Computed values

compound, system, functional, remark, d_min(C_molecule–Cu_surface) [Å], precursor Ru height above the top non-hydrogen atom of the undisturbed layer [Å], sum of the Bader net atomic charges over the adsorbed molecule [e]
bare Cu(111) slab, "tricarbonyl(trimethylenemethane)ruthenium adsorbed on a full inhibitor layer of 2,2,6,6-tetramethyl-3,5-heptanedione (enol) (bound by Hthd → C11H19O2* + ½ H2; 1.3 per nm²), slab cell with a surface area of 1.48 nm²", r2SCAN+rVV10, "the inhibitors move aside, over an unknown barrier", 2.11, -2.8, -0.75